Computed values

## La2Ga2Te (space group P63/mmc)
anisotropic Eliashberg theory in PBEsol results
superconducting temperature by anisotropic Eliashberg theory: 0.0 K